Computed values

Pnma ThS2(100) on F-43m InP(100), fit 4 by r2SCAN+rVV10 with HSE06 band edges => valence offset (film less substrate) -0.866 eV, conduction offset (film less substrate) -0.600 eV
Pm-3m LaB6(111) on R-3c TeO3(10-11) by r2SCAN+rVV10 (remark: this method failed a lab check: work of separation) => work of separation 4.85 J/m²
orthorhombic Ag₅SbS₄(010)/orthorhombic CsPbBr₃(010) heterointerface by r2SCAN+rVV10 with HSE06 band edges => valence offset (film less substrate) -0.0163 eV, conduction offset (film less substrate) -0.203 eV
P63/mmc Pr(0001) on P63/mmc Hf(0001) by r2SCAN+rVV10 => work of separation 2.62 J/m², shortest distance across 3.20 Å, contact potential -1.22 eV
orthorhombic Bi₂S₃(100) covered by c-BN(110), lattice match 2 by r2SCAN+rVV10 => work of separation 0.397 J/m², shortest distance across 2.15 Å, interface dipole 0.879 eV
monolayer Mg(OH)₂ stacked on monolayer InSe by HSE06 with r2SCAN's spin-orbit shift => calculated lower sheet's gap 2.39 eV, calculated upper sheet's gap 4.69 eV
cubic Si(100) covered by Ruddlesden-Popper Ca₃Ti₂O₇(100) by r2SCAN+rVV10 => work of separation 1.66 J/m², shortest distance across 1.69 Å, interface dipole -2.88 eV
trigonal SiO₂(101̄0) covered by orthorhombic GdAlO₃(001) by r2SCAN+rVV10 => shortest distance across 1.61 Å